DFT results

crystal, system, functional, remark, electronic energy of the reactant complex relative to the separated reactants [kJ/mol], electronic energy of the first transition state relative to the separated reactants (Si-C breaks and 3 H transfers) [kJ/mol], electronic energy of the intermediate relative to the separated reactants (with the bond broken and nothing in its place) [kJ/mol], electronic energy of the product complex relative to the separated reactants [kJ/mol]
"aqueous cleavage of the Si-C bond of Si(OH)3-C2H5 (a cluster model of a low-k film, as made or after a plasma) by water", "3 further explicit waters, in pure water, dissociative path", ωB97M-V/SMD//B3LYP-D4, this method missed its lab check, -40.6, 157.5, 77.2, -127.3